{"compound": "a-InGaZnO4 cooled at a rate of 270 × 10¹² K/s", "system": "Ga atom (bonded to 5 O; to 4 O without the defect; 2.47 Å from the defect) at interstitial H (charge +1; as a hydroxyl; nearest metals Ga at 2.3 Å, Ga at 2.5 Å, In at 3.2 Å, Ga at 3.4 Å and In at 3.5 Å)", "method": "r2SCAN", "remark": "such values missed their lab check; a learned potential made the glass; includes a lasting rearrangement of the glass", "⁷¹Ga NMR quadrupolar coupling parameter C_Q [MHz]": 19.7, "EFG asymmetry parameter η": 0.46}